First-principles data

Compound, Symmetry, Case, Method, Remark, Result
O-site N in amorphous In-Zn mixed oxide ([In]:[Zn] = 5:1), -, at an O site with original bond lengths of 1.86 and 1.98 Å (Zn–O) and 2.04 Å (In–O), r²SCAN, "a learned potential made the glass; not checked against measurements, and a related check on crystals missed; the RPA puts such levels lower in energy; one site in one model; in a larger cell the conduction band may take its electrons", (+1/−1) thermodynamic transition level below the conduction band edge -0.11 eV
gas-phase dissociative ionization e⁻ + Sn(vinyl)3 → Sn(vinyl)2 + C2H3⁺ + 2 e⁻, -, -, r2SCAN-D4//ωB97X-D3(BJ), not checked against measurements, thermochemical threshold at 0 K 10.55 eV
Cl + Ru system (two neutral atoms in free space), -, "lowest state found, E(AB) − E(A) − E(B)", scalar-relativistic ωB97M-V, not checked against measurements, E_int at R = 1.2 Å 40.42 eV; E_int at R = 1.3 Å 24.92 eV; E_int at R = 1.4 Å 14.88 eV; E_int at R = 1.5 Å 8.137 eV; E_int at R = 1.6 Å 3.528 eV; E_int at R = 1.8 Å -1.409 eV
gas-phase dissociative electron attachment e⁻ + SnEt → Sn + C2H5⁻, -, -, B2GP-PLYP-D3(BJ)//ωB97X-D3(BJ), not checked against measurements; an atom's spin-orbit lowering may be too small, thermochemical threshold at 0 K 2.37 eV
clean p(2×2)-reconstructed Si(100) surface with buckled dimers, -, "removal of one surface atom as Si(g), simulation cell with a 1.18 nm² cross-section parallel to the surface", rev-vdW-DF2//r2SCAN+rVV10, not checked against measurements; an upper bound, "removal energy of the most easily removed site found, with surface species providing any ligands 5.83 eV"
β-Si3N4(0001) with 6.0 F and 6.0 NH per nm², -, "surface Si atom (bonded to 3 N, and to C of the adsorbate; 1.2 Å below the adsorbate-free surface's top heavy atom) beside reacted AlMe3 (split into C2H6AlF (with F from the slab, with no bond to the surface) and CH3 (on Si)), coverage = 0.67/nm2", HSE06 ΔSCF on r2SCAN+rVV10 geometries, "its lab check passed, but had no case like this; other products may be lower", "Si 2p3/2 BE (vs. E_vac of the adsorbate-free surface, one-point calibration to experiment) 106.69 eV; Si 2p3/2 core-level shift with respect to the substrate line -0.17 eV"
N2 adsorbed on Si-terminated CoSi2(111) with 16.1 × 10¹⁴ atoms/cm² of predeposited Si, -, 1.12 nm² of surface per periodic cell, optB88-vdW//rev-vdW-DF2, the same calculation in rev-vdW-DF2 missed its lab check on clean surfaces, ΔE_ads (negative for stable adsorption) -0.11 eV; shift in adsorption energy vs. the clean surface (positive if weaker) 0.02 eV
zinc-blende phase of AlN in which zinc substitution for 6.25% of the cations is compensated by vacancies on 2.08% of the nitrogen sublattice, -, "fully relaxed Al45Zn3N47 supercell, one special quasi-random structure", DFT-LDA, not checked against measurements, E − Ewz 25.6 meV per formula unit
"polar orthorhombic (Pca21) HfO2 with La on 6.25% of the cation sites, Ce on 3.12% of the cation sites and compensating vacancies on 1.56% of the O sites", -, "stress-free, one quasi-random Hf29La2CeO63 cell, uniform polarization reversal through the tetragonal structure", HSE06 on r2SCAN+rVV10 geometries, the tetragonal structure is distorted, theoretical energy band gap (at the transition state) 4.17 eV
gas-phase dissociative electron attachment e⁻ + GeH2(NCMe) → GeH(NCMe) + H⁻, -, NCMe: acetonitrile, r2SCAN-D4//ωB97X-D3(BJ), not checked against measurements, thermochemical threshold at 0 K 2.11 eV
TaN, P-6m2, "WC-type structure, in shear on (0001) along [1-100], other stresses relaxed", r²SCAN, -, effective elastic constant of the slowest sound wave at shear strain γ = 14% 57.2 GPa
amorphous HfSiO4, -, "reaction Si-O + H2O → Si-OH + H-O of one molecule with one Si-O bond, at one 1.65 Å bond picked for a low transition state, with the attacked Si bonded to 4 O, and the leaving O to 1 Si and 2 Hf at angles of 102° and 127° to the bond", r2SCAN+rVV10, "barely checked against measurements; a learned potential made the glass; other bonds change too; probably about 0.2 eV too low, to judge by coupled cluster on molecules; the search is unsure in glasses with a metal; the highest of 2 saddles; the attacked bond doesn't fully break; a higher saddle may lie on the way", ETS (vs. free gas + empty glass) -0.37 eV
zinc-blende AlP, F-43m, "chlorine replacing phosphorus, 1×10²⁰ cm⁻³ of defects in the +2 charge state, neglecting phonon-carrier scattering", r2SCAN + T-matrix and Boltzmann transport, this method missed its lab check on dopants that give free carriers, LTC at room temperature with the defect modelled solely by its mass difference ΔM 104 W m⁻¹ K⁻¹
amorphous In-Ga-Zn oxide (In:Ga:Zn = 1:2:1), -, "O atom (neighbours Zn at 2.10 Å (which has 4 O), In at 2.13 Å (6 O), In at 2.17 Å (4 O), In at 2.18 Å (6 O); 3.39 Å from the defect) at an O vacancy (charge +1; the missing O was bonded to 1 In and 2 Zn; nearest metals Zn at 1.8 Å, In at 1.8 Å, Zn at 1.9 Å, Ga at 3.5 Å and Ga at 3.7 Å)", r²SCAN, not checked against measurements; a learned potential made the glass; this form is never the stable one in HSE06, A_iso(¹⁷O) -66.1 MHz; principal value of A(¹⁷O) with the smallest magnitude -55.4 MHz; intermediate-magnitude principal value of the ¹⁷O hyperfine tensor -55.6 MHz; principal value of A(¹⁷O) with the largest magnitude -87.3 MHz
α-cristobalite SiO2(101) surface with 4.9 single silanol groups per nm², -, "band of the Hf-O stretch of OH bonded to Hf (mixed with the bend of OH bonded to Hf; the 2nd highest in wavenumber of 3 such; one mode per cell) at the reacting site before the step Hf-O-H* + SiCl4 → Hf-O-SiCl3* + HCl (earlier: HfCl4 binds at O-H and loses Cl as HCl, then H2O replaces the grafted group's Cl with OH, releasing HCl (three times)), cell covering 1.6 square nanometres", GGA-PBEsol, "such values missed their lab check in r2SCAN+rVV10; less sure, as it couples to atoms that were held", harmonic normal-mode frequency 617 cm^-1
polycrystalline hcp Ru interconnect line with no liner, -, "trench depth = 2 × width, 295 K, diffuse wall scattering, grains as long as the line is wide", r2SCAN + a Boltzmann-Landauer line model, not checked against measurements; some of the line model's inputs missed their lab checks; the functionals differ widely on the bulk resistivity; the grain boundaries' resistance may not be converged, "interconnect line resistance per unit length, trench width 8 nm 1560 Ω/μm; interconnect line resistance per unit length, trench width 10 nm 863 Ω/μm; interconnect line resistance per unit length, trench width 15 nm 303 Ω/μm; interconnect line resistance per unit length, trench width 20 nm 148 Ω/μm; interconnect line resistance per unit length, trench width 50 nm 17.1 Ω/μm"
hcp Co, -, "interstitial hydrogen diffusion, path: the lowest for long-range travel", GGA-PBEsol, a rival form or path lies close; the same calculation in RPBE missed its lab check, "pressure derivative of the migration barrier, dE_m/dP 1.1 Å³; slope of migration energy vs. tensile biaxial strain in the (001) plane -7 meV/%; smallest signed change in migration barrier per unit tensile strain over all orientations, uniaxial stress along [100] -19 meV/%; highest change in migration barrier per unit tensile strain over all orientations, uniaxial stress along [100] 6 meV/%"
an adatom of H on free-standing monolayer antimonene (buckled honeycomb), -, -, rev-vdW-DF2, not checked against measurements, binding energy of the free neutral atom to the sheet (positive if bound) 1.36 eV
the gas-phase ion-pair formation e⁻ + pyrazole → C3H3N2⁺ (SMILES C1=C[N]N=C1) + H⁻ + e⁻, -, -, r2SCAN-D4//ωB97X-D3(BJ), not checked against measurements, thermochemical threshold at 0 K 13.18 eV
4H-SiC, P63mc, "P on Si's site next to interstitial H, on the hexagonal site of Si, net spin 1 μB at charge +1 and 0 μB at charge 0, in a metastable form at charge 0", DD-r2SCAN, one charge is never the lowest (negative U); such values missed their lab check, emission bandwidth at 0 K for electron capture by a center of charge +1 0.40 eV; emission FWHM at 0 K for hole capture in charge state 0 0.46 eV
ZnO, -, "zinc–oxygen divacancy, charge 0, atom: Zn with 3 O at 1.89 to 1.90 Å, 2.4 Å from the defect", r²SCAN, -, QTAIM atomic charge of Zn in the ground state 1.21 e; change in Zn Bader charge relative to the perfect crystal -0.06 e
Al-terminated γ-TiAl(110) bearing a NH2 adlayer, -, 1.37 nm² of surface per periodic cell, RPBE//rev-vdW-DF2, "not checked against measurements; the surface itself rearranges; at best metastable in rev-vdW-DF2; lies above a mixture of thinner and denser layers in rev-vdW-DF2; may be far too high, as forms that rebuild the surface were set aside", "average formation energy per adsorbed species at 14.6 per square nanometre, relative to NH3 and H2 in the gas phase 0.15 eV"
gas-phase reaction MoCl5 + SiF(OH)(OSiH3)2 → Mo(OSiF(OSiH3)2)Cl4 + HCl, -, second reactant: a molecular model of a silanol beside a fluoride; surface modeled: silica, r2SCAN-D4//ωB97X-D3(BJ), not checked against measurements, activation enthalpy at 298 K relative to the separated reactants on the doublet surface -5.3 kJ mol⁻¹
"amorphous WO3 surface bearing 4.1 OH groups per square nanometer, a model of the native oxide on W metal", -, "reaction Ru(tmm)(CO)3 → Ru(tmm)(CO)2* + CO (Ru(tmm)(CO)3 = tricarbonyl(trimethylenemethane)ruthenium) at a full inhibitor layer of butylphosphonic acid (bound by BuPO3H2 + OH* → PC4H10O3* + H2O; 1.4 per nm²), less one molecule per cell,, cell footprint 1.46 nm²", HSE06-D3(BJ)//r2SCAN+rVV10, not checked against measurements; one patch of a glass that a learned potential made, ΔEr for forming the adsorbed products from the non-interacting reactants 0.48 eV; net reaction energy with reactants and products at infinite separation 0.78 eV